Calculated properties

Q: What does RPBE//rev-vdW-DF2 give for Ni(CO)4 adsorbed on Al/Ni-terminated NiAl(110) precovered with 10.7 H per nm² (0.94 nm² cell) (remark: the same calculation in rev-vdW-DF2 missed its lab check on clean surfaces; the layer rearranges into a higher form than its reference, and a lower one may exist)?
A: The adsorption energy, with more negative values meaning stronger binding is 0.49 eV and the adsorption energy difference from the bare surface (positive if weaker) is 0.89 eV.

Q: What does LAK with a full core hole on r2SCAN geometries give for an O atom (neighbours Ga at 1.89 Å (which has 4 O), Ga at 1.98 Å (4 O), Ga at 1.98 Å (4 O), In at 2.57 Å (5 O); 2.51 Å from the defect) at an O vacancy (charge +2; the missing O was bonded to 2 In and 1 Ga; nearest metals Ga at 2.2 Å, In at 2.5 Å, In at 2.6 Å, Ga at 3.1 Å and In at 3.4 Å) in amorphous In-Ga-Zn oxide (In:Ga:Zn = 1:4:1) (remark: such values missed their lab check; a learned potential made the glass)?
A: The O K-edge NEXAFS onset shift referenced to the same atom without the defect is -0.41 eV and the centre-of-gravity shift of the O K-edge absorption spectrum with respect to the same atom in the defect-free cell is -0.32 eV.

Q: What does RPBE ΔSCF on r2SCAN+rVV10 geometries give for a surface Mo atom (bonded to 10 Mo, and to Cl and Al of the adsorbate; 0.1 Å above the adsorbate-free surface's top heavy atom) beside intact adsorbed AlMeCl2 on pristine molybdenum (110) substrate (surface concentration Γ = 0.89 nm⁻²) (remark: its lab check passed, but had no case like this; at best metastable, as a reacted form is lower)?
A: The BE(Mo 3d5/2) relative to the Fermi edge with single-line experimental calibration is 227.87 eV and the ΔBE(Mo 3d5/2) vs. the substrate peak is -0.03 eV.

Q: What does RPBE on r2SCAN geometries give for vacancy-assisted Ca migration in titanium in P6_3/mmc, hexagonal (on the Ti sublattice, in a pair with one Ti vacancy) (remark: the same calculation in r2SCAN missed its lab check on differences between solutes; a structure wasn't relaxed in its final electronic state)?
A: The intrinsic diffusion activation energy (equilibrium vacancies) is 2.35 eV and the Q at fixed vacancy concentration is 0.26 eV.

Q: What does ωB97X-D3(BJ) give for the transition state of the gas-phase protolysis Ru(EtCp)(dmpd) + HCOOH → Ru(HCOO)(dmpd) + EtCpH (singlet path; EtCpH: 1-ethylcyclopentadiene, dmpd: 2,4-dimethylpentadienyl)?
A: The r(Ru–C) for the bond being broken is 2.19 Å, the Mayer bond order of the scissile ruthenium–carbon bond is 1.84, the r(H–O) for the bond being broken is 1.85 Å, the Mayer bond order of the scissile hydrogen–oxygen bond is 0.09, the length of the forming Ru–O bond is 3.22 Å and the Mayer bond order of the incipient Ru···O bond is 0.12.

Q: What does r2SCAN ΔSCF on HSE06 geometries give for a Zr atom (bonded to 6 O at 2.02 to 2.52 Å and 1 F at 2.12 Å; bonded to the added F; 1.4 Å into the orthorhombic Hf0.5Zr0.5O2 from the interface) at an O vacancy with added F (charge +1; 0.4 Å into the orthorhombic Hf0.5Zr0.5O2 from the interface) in a stack of o-Hf0.5Zr0.5O2(100) on a-SiO2 (remark: atoms' shifts narrowly missed their lab check; one small model of the interface; the alloy is an ordered stand-in)?
A: The Zr 3d CLS referenced to the mean line inside the orthorhombic Hf0.5Zr0.5O2 without the defect is 0.74 eV.

Q: What does r2SCAN give for an O atom (bonded to 3 In and 1 Zn at 1.96 to 2.24 Å) in amorphous InGaZnO_x (In/Ga/Zn molar ratio 3/2/1) (sample 6, generated by quenching, no defect introduced) (remark: such values missed their lab check; a learned potential made the glass)?
A: The ¹⁷O QCC (C_Q) is -2.04 MHz and the EFG tensor asymmetry is 0.57.

Task: estimate the r2SCAN+rVV10 result for polar orthorhombic (Pca21) HfO2 with La on 3.12% of the cation sites and V on 3.12% of the cation sites (at zero stress, one Hf30LaVO64 SQS realization, spatially uniform switching, roles of polar and spacer layers exchanged) (remark: another path to the same state is lower).
Answer: volume per cation at the transition state 35.35 Å³ and theoretical band gap (at the transition state) 2.36 eV

Task: estimate the r2SCAN+rVV10 result for the ligand transfer F* + Si(CH3)3(NMe2) → NMe2* + SiF(CH3)3, which hands NMe2 to a top Ga atom (originally bonded to 3 F and 2 O) on F-terminated β-Ga2O3(010) (11.6 F/nm²) (1.37 nm² supercell) (remark: not checked against measurements; the surface is metastable, as it has a lower form).
Answer: ΔE_ads before reaction (negative if bound) -1.85 eV, reaction energy from the separated reactants to the separated products -1.55 eV and energy of the adsorbed product state with respect to the separated reactants -1.28 eV

Q: What does RPBE//rev-vdW-DF2 give for Al(CH3CH(CH2)CH3)3 adsorbed on Al-terminated RuAl(100) precovered with 1.9 Me-amd per nm² (1.61 nm² cell, Me-amd: N,N'-dimethylacetamidinate) (remark: the same calculation in rev-vdW-DF2 missed its lab check on clean surfaces)?
A: The adsorption energy, with more negative values meaning stronger binding is 2.10 eV and the adsorption energy difference from the bare surface (positive if weaker) is 1.89 eV.

Task: estimate the HSE06 on r2SCAN+rVV10 geometries result for an unsupported (010) nanosheet comprising 6 cationic layers of orthorhombic Pbcn-Hf0.5Zr0.5O2 (2 H2O adsorbed on each side of the slab per 26 Å² cell, Hf and Zr on alternating planes, indexed to a 4.9 × 5.7 × 5.2 Å bulk cell) (remark: the same calculation in r2SCAN+rVV10 missed its lab check; the bare film is only metastable; it may have no barrier to the lower form; only metastable).
Answer: binding energy per adsorbed H2O relative to the pristine film (negative for favorable binding) -1.082 eV

Task: estimate the HISS result for a Si dangling bond (backed by two C and one N) with an added Br near the nitrided SiO2/4H-SiC(11-20) interface (Δz = 0.7 Å into 4H-SiC from interface 2) (remark: one site in one model; the site was built around H, so may be tight; a lower structure may be missing; not checked against measurements).
Answer: ΔEr for passivation at EF = (Ec + Ev)/2 of 4H-SiC (atoms exchanged with Br2 molecules, negative = exothermic) -1.79 eV and defect passivation reaction energy from HBr evolving 1/2 H2, exothermic negative, EF at midgap of 4H-SiC -1.23 eV

Q: What does HSE06 give for Cd on Ga's site next to Zn on Ga's site in wurtzite GaN in P63mc (in its lowest form at each charge) (remark: the pair may not be bound; its two charges lie on unlike sites or axes; not checked against measurements)?
A: The (-1/-2) charge transition level above the VBM at -1.5% hydrostatic volume change is 1.307 eV, the (-1/-2) charge transition level above the VBM at +1.5% hydrostatic volume change is 1.272 eV, the CTL (-1/-2) referenced to the valence band edge, -2% in-plane biaxial strain on (001) is 1.357 eV, the CTL (-1/-2) referenced to the valence band edge, +2% in-plane biaxial strain on (001) is 1.094 eV, the CTL (-1/-2) from the valence band edge at -1% strain, [100] uniaxial loading, most favourable orientation is 1.303 eV and the CTL (-1/-2) from the valence band edge at +1% strain, [100] uniaxial loading, most favourable orientation is 1.267 eV.

Q: What does HSE06 give for N_O+H near the a-SiO2/a-InGaZnO4 interface (model 2) (3.5 angstroms inside the InGaZnO4 (amorphous) from interface 2) (remark: one site in one model; includes a wider rearrangement of the stack; an unsure charge correction; its depth differs with its charge; the passivant doesn't stay bonded at the defect; not checked against measurements)?
A: The binding energy (positive if bound) relative to interstitial H 5.0 Å into the amorphous InGaZnO4, Fermi level at the VBM of amorphous InGaZnO4 is -0.39 eV.

Q: What does harmonic transition-state theory on RPBE//rev-vdW-DF2 give for the reaction SiHCl3* → SiCl3* + H* on Si-terminated IrSi(011) (axes b < a < c) precovered with 7.6 Si per nm² (1.57 nm² cell) (remark: may be too fast, as any rise to the separated fragments isn't counted)?
A: The common logarithm of the reaction probability per molecule striking the surface from the gas at 300 °C is -9.8.

Q: What does r2SCAN+rVV10 give for an F atom (in C5H2F6O2; bonded to C; one of 6 alike) of reacted hexafluoroacetylacetone (enol) (inserted into a surface Si-Si bond) on silicon (100) surface (2×1) whose dimers each carry one hydrogen atom and one NH2 group, with all the groups on the same side of the row (surface concentration Γ = 0.85 nm⁻²) (remark: other products may be lower)?
A: The d_F-C is 1.34 Å and the height relative to the topmost heavy atom of the surface before adsorption is 2.1 Å.